Simulation summary

formula  system  theory  remark  Al 2p3/2 core-level binding energy (CLBE, from the surface's pre-adsorption vacuum level, aligned to one measured peak) [eV]
bare alpha-Al2O3 (0001)  surface Al atom (bonded to 3 O, and to N of the adsorbate; 0.4 Å above the adsorbate-free surface's top heavy atom) beside intact adsorbed SiH3(NiPr2), at a coverage of 0.73/nm²  HSE06 ΔSCF on r²SCAN+rVV10 geometries  its lab check passed, but had no case like this; its calibration, in a metal, may not carry over; at best metastable, as a reacted form is lower  78.19